Conduction electrons in Zn2VO3(PO4) (space group No. 8) was studied in HSE06 with spin–orbit coupling (remark: The electrons are so heavy that they may hop rather than move in bands, which the calculation assumes), where its highest power factor over relaxation time (300 K) equals 8.6 ×10¹⁰ W/(m K² s), its highest power factor over relaxation time (600 K) equals 15 ×10¹⁰ W/(m K² s) and its highest power factor over relaxation time (900 K) equals 16 ×10¹⁰ W/(m K² s).
Within HSE06 with spin–orbit coupling, mobile holes (h⁺) in zinc cyanamide (ZnCN2) (space group No. 166) is found to have a highest power factor over relaxation time (300 K) of 64 ×10¹⁰ W/(m K² s), a highest power factor over relaxation time (600 K) of 120 ×10¹⁰ W/(m K² s) and a highest power factor over relaxation time (900 K) of 160 ×10¹⁰ W/(m K² s).
Electrons in Ag2PbO2 (space group C2/c) was studied in r2SCAN with spin–orbit coupling, where its highest power factor over relaxation time (with a coefficient of at least 100 microvolt per K, 600 K) equals 8.5 ×10¹⁰ W/(m K² s) and its highest power factor over relaxation time (with a coefficient of at least 100 microvolt per K, 900 K) equals 23 ×10¹⁰ W/(m K² s).
Within HSE06 with spin–orbit coupling, mobile holes (h⁺) in thallium hexafluoroarsenate (TlAsF6) (space group No. 148) is found to have a highest power factor over relaxation time (300 K) of 22 ×10¹⁰ W/(m K² s), a highest power factor over relaxation time (600 K) of 28 ×10¹⁰ W/(m K² s) and a highest power factor over relaxation time (900 K) of 28 ×10¹⁰ W/(m K² s).